Calculated properties

DFT-r2SCAN gives a chromium-for-aluminum substitution in D0c AlPt₃ (1 in 8) a cell parameter a of 5.490 Å, a lattice parameter c of 7.832 Å, an average nearest-neighbor distance at the 12-coordinate dopant site of 2.761 Å and a change in average atomic volume of 0.008 %. vdW-DF-cx predicts that a germanium-for-chromium substitution in cubic Cr₃Si [Pm-3n] (1 in 24) (remark: doubtful: it includes the strain energy of another functional's geometry) has an energy of substitution of 2.06 eV.